At the r2SCAN level, triclinic CuSeO₃ [P-1] shows a conduction-band density-of-states effective mass of 9.5 mₑ, an effective density of states in the conduction band at 300 K of 7.4e+20 cm⁻³, an energy separation to the next conduction band of the same spin of 0.16 eV, a hole mass of 22 mₑ, a density-of-states mass md* for holes of 13 mₑ and a NV (300 K) of 1.1e+21 cm⁻³.